Computed values

With r²SCAN, we obtain for Mn8Sn [I4/mmm] a unit-cell parameter a of 7.618 Å, a c of 3.584 Å, a calculated density of 8.914 g/cm^3, an average nearest-neighbor distance ⟨dNN⟩ of 2.318 Å, a shortest center-to-vertex distance in the Mn coordination polyhedron of 2.260 Å and a maximum first-shell bond length around manganese of 2.835 Å.